With HSE06 on r2SCAN+rVV10 geometries, we obtain for monolayer GaInS2Se in the α-In2Se3 structure (bottom to top: S-Ga-Se-In-S) (reversed state with the fourfold cation uppermost, in-plane lattice held at the polar value, polar state having the fourfold cation beneath) (remark: not checked against measurements) a VBM vs. upper vacuum level (at 0.25 of Γ→M) of -5.814 eV and a CBM energy at the Γ point referenced to the top-surface vacuum level of -3.994 eV.

Calculations on a F interstitial defect in Zn4SeS3 (space group P-43m) (alloy with ordered site occupancies) with HSE (remark: a lower state may be missing; this method missed its lab check) yield a highest stable defect charge state of 1 e and a lowest stable charge state of -1 e.

Calculations on an O atom (bonded to H and O; donating an H bond to O) of intact adsorbed H2O2 on clean anatase-TiO2(101) slab (surface coverage 0.86 nm⁻²) with r2SCAN ΔSCF on r2SCAN+rVV10 geometries (remark: not checked against measurements; less sure, as electrons probably drifted into a level that the hole pulls down) yield a shift in oxygen 1s binding energy from that of oxygen bonded to hydrogen and oxygen in H2O2 vapor of -1.85 eV and a screening part of the O 1s BE shift vs. the O with H and O neighbors in gaseous H2O2 of -2.25 eV.

With rev-vdW-DF2//r2SCAN+rVV10, we obtain for the reaction O-H* + P(NMe2)3 → O-P(NMe2)2* + HNMe2 (first ligand exchange) on hydroxylated α-Al2O3(0001), with 15.3 bridging OH per nm² (1.37 nm² cell) (remark: not checked against measurements) an energy of adsorption of the unreacted species (exothermic taken as negative) of -0.76 eV, an energy of the separated products relative to the separated reactants of -0.41 eV, an energy of the adsorbed products relative to the separated reactants, prior to desorption of -0.93 eV and an energy required to desorb the gaseous product of 0.51 eV.